First-principles data

Compound & Symmetry & System & Method & Remark & Result \\
\hline
wurtzite aluminium nitride & No. 186 & C–B defect pair (CN–BAl), charge 0, C1 but nearly Cs symmetry, atom: the defect's C, with 1 B and 3 Al as neighbours & DFT (r2SCAN) & - & maximum eigenvalue of the atom's 3×3 on-site Hessian block (all other atoms frozen) 22.5 eV/Å²; middle eigenvalue of the on-site force-constant matrix with all other atoms held fixed 16.2 eV/Å²; smallest eigenvalue of the on-site force-constant matrix with all other atoms held fixed 11.0 eV/Å² \\
fluorinated ($\bar{1}$11)-oriented slab of monoclinic ZrO$_2$ with 18.0 × 10¹⁴ fluorine atoms per cm² & - & reaction Zr(PEt3)2* + 4 F* → Zr vacancy + ZrF4(PEt3)2(g) at a top Zr atom (originally bonded to 6 F; already out on the surface, 6.4 Å from its lattice site), with surface reconstruction, 1.33 nm² surface cell & rev-vdW-DF2//r2SCAN+rVV10 & not checked against measurements; crowded by its periodic images; the surface has many rebuilt forms, and lower ones may exist; the surface is metastable, as it has a lower form & energy change on desorption of the etch product 3.50 eV \\
bare Si(111), with adatoms and rest atoms (2×2) & - & O atom (bonded to H and C; donating an H bond to O) of intact adsorbed acetylacetone (enol), areal coverage of 0.65 per square nanometer & HSE06 ΔSCF on r2SCAN+rVV10 geometries & the real surface's full reconstruction is left out; at best metastable, as a reacted form is lower & E$_B$(O 1s) (adsorbate-free surface E$_{vac}$ = 0, calibrated to one experimental line) 536.77 eV \\
zinc blende cadmium(II) sulfide & No. 216 & Pd interstitial defect (Pd$_{i}$) & DFT (r2SCAN) & the spin is unsure; a lower state may be missing & unpaired electron number in the q = +2 state 2; unpaired electron number in the q = +1 state 1; unpaired electron number in the q = 0 state 0.0; Pd site-projected magnetic moment inside the PAW augmentation sphere, defect charge +2 0.70 μ_B; Pd site-projected magnetic moment inside the PAW augmentation sphere, defect charge +1 0.46 μ_B \\
the reaction TiCp(NH)Cl3* + H* → TiCp(NH)Cl2* + HCl* on N/Ti-terminated TiN(100) & - & - & harmonic transition-state theory on r2SCAN+rVV10//rev-vdW-DF2 & the same calculation in rev-vdW-DF2 missed its lab check on barriers; a reactant or product has no intact minimum & lg(k$_f$/s⁻¹) at 200 °C, site-normalised, unit coverages -8.6; lg(k$_f$/s⁻¹) at 300 °C, site-normalised, unit coverages -4.8; lg(k$_f$/s⁻¹) at 400 °C, site-normalised, unit coverages -2.2 \\
As substitutional at the W site of freestanding single-layer 2H-WSe$_2$ & - & - & hybrid DFT (HSE06) & a charge is only barely stable & highest accessible stable charge state q 1 e; lowest thermodynamically stable charge state -1 e \\
tetragonal Al$_2$SbAs & No. 115 & Zn interstitial defect (Zn$_{i}$), atomically ordered alloy & r2SCAN+rVV10 & the spin is unsure; a lower state may be missing & unpaired electron number in the q = +2 state 0.0; unpaired electron number in the q = +1 state 1; unpaired electron number in the q = 0 state 0.0; Zn site-projected magnetic moment inside the PAW augmentation sphere, defect charge +1 0.20 μ_B \\
short-circuited TiN(111)/ZrO$_2$(001)/TiN(111) capacitor with a polar Pca2_1 film and Ti-terminated electrodes & - & 8 cation planes thick, rock-salt TiN strained to fit the film, abrupt single-domain model, polarization counted from cubic fluorite, with 1/2 F added for each outermost cation at its top interface, polarized away from the top interface, at the interface that the polarization points toward & r2SCAN+rVV10 & not checked against measurements; the film reconstructed here & interlayer spacing between the last cation layer of the film and the first electrode layer 2.60 Å; Δz$_{buckling}$ (first electrode layer) 0.28 Å; σ$_{Bader}$ (electrode half next to the interface) 5.71 e/nm²; mean Bader charge on the outermost oxygen atoms of the film -1.42 e; furthest extent of the film's oxygen beyond its last cation layer towards the electrode 1.52 Å \\
α-cristobalite SiO$_2$(101) surface with 4.9 single silanol groups per nm² & - & Co atom (in CHCoO2; bonded to 2 O and C, and to 2 O of the surface) of the adsorbed product of the step O-Co(C5H5)* + HCOOH → O-Co(O2CH)* + CpH (earlier: CoCp2 binds at O-H and loses Cp as CpH), areal coverage of 0.61 per square nanometer & r2SCAN on r2SCAN+rVV10 geometries & the product may have lower forms; less sure, as electrons probably drifted into a level that the hole pulls down & Bader charge on Co in the core-hole state, including the charge of the hole 1.21 e; local spin magnetic moment on Co in the core-hole state 1.61 μ_B; gain in QTAIM electron population of the adsorbate due to the core hole (exaggerates the charge transfer) 0.69 \\
monoclinic arsenic(III) selenide & No. 14 & Au interstitial defect (Au$_{i}$) & r2SCAN+rVV10 with HSE06 band edges & a lower state may be missing & lowest stable defect charge state -1 e \\
amorphous Ga-Zn oxide (Ga:Zn = 2:1) & - & Ga atom (neighbours O at 1.87, 1.91, 1.93, 1.93 and 2.07 Å; nearest metal Ga at 2.99 Å; 5.38 Å from the defect) at an O vacancy holding one H (charge 0; as H on metal; the missing O was bonded to 2 Ga and 1 Zn; nearest metals Zn at 1.7 Å, Ga at 1.8 Å, Ga at 2.2 Å, Zn at 3.8 Å and Zn at 3.8 Å) & DFT (r2SCAN) & not checked against measurements; a learned potential made the glass; the structure isn't a minimum in HSE06; it may ionize in a larger cell; this method's Ga and In couplings were 30 to 70% too small in two measured radicals; the isotropic part lacks core polarization; this form is never the stable one in HSE06 & Fermi contact term of the ⁶⁹Ga nucleus 134 MHz; gallium-69 principal hyperfine value of least magnitude 132 MHz; principal ⁶⁹Ga hyperfine coupling constant of intermediate magnitude 132 MHz; principal ⁶⁹Ga hyperfine coupling constant of largest magnitude 138 MHz \\
amorphous multicomponent oxide with In, Ga and Zn cations in a mole ratio of 3:2:1 & - & In atom (with a share of the trapped electrons; neighbours O at 2.18, 2.19 and 2.36 Å; nearest metal Zn at 3.01 Å; 2.35 Å from the defect) at an O vacancy holding one H (charge -1; as H on metal; the missing O was bonded to 4 In; nearest metals In at 1.9 Å, In at 2.1 Å, In at 2.4 Å, In at 2.9 Å and Ga at 3.5 Å) & HSE06 on r2SCAN geometries & such values missed their lab check, which had only other elements; a learned potential made the glass; it may ionize in a larger cell; metals trap two of the electrons, and in HSE06 such forms are almost never as stable as charge +1 & QCC C_Q for In-115 -304 MHz; η$_Q$ 0.60 \\
In on Si's site near the interface of amorphous SiO2 on amorphous InGaZnO4 (model 2) & - & 0.3 Å into the amorphous SiO2 from interface 1, at a site bonded to 4 O & hybrid DFT (HSE06) & one site in one model & spin-only total magnetic moment of the supercell, charge state -1 0.00 μ_B; shortest bond distance from the In atom, to a neighbouring O, charge state -1 2.017 Å; q$_{IAO}$(In), charge state -1 1.25 e \\
amorphous In-Ga-Zn oxide (In:Ga:Zn = 4:2:3) & - & O atom (of a hydroxyl; neighbours Zn at 1.98 Å (which has 4 O), In at 2.17 Å (5 O), In at 2.58 Å (5 O); H at 0.982 Å; 0.98 Å from the defect) at interstitial H (charge +1; as a hydroxyl; nearest metals Zn at 2.5 Å, In at 2.6 Å, In at 2.9 Å, In at 3.1 Å and Ga at 3.2 Å) & r2SCAN with a full core hole & such values missed their lab check; a learned potential made the glass & O K-edge absorption onset shift relative to the same atom without the defect 1.96 eV; O K-edge NEXAFS centroid shift referenced to the same atom without the defect 0.45 eV \\
the reaction SiH2I2* → SiHI2* + H* on Si-terminated Mo3Si(110) precovered with 3.7 N(CH3)2 per nm² & - & 1.35 nm² cell & RPBE//rev-vdW-DF2 & the layer rearranges into a higher form than its reference, and a lower one may exist; the search may have missed a lower arrangement of the layer & reverse activation barrier from the separately adsorbed products 0.37 eV; ΔE$_a$,app (covered − clean), with gas-phase reference states 1.60 eV \\
zircon (ZrSiO$_4$) & - & vacancy–N defect pair (VO–NO), charge +2, spin 1/2, about Cs symmetry, nucleus: Zr with 6 O at 2.05 to 2.33 Å and 1 N at 2.23 Å, 2.23 Å from the atom with the most spin & PBEsol on HSE06 geometries & - & quadrupole interaction constant eQV_zz/h for zirconium-91 -56.5 MHz; Voronoi spin population of the atom -0.008 electrons \\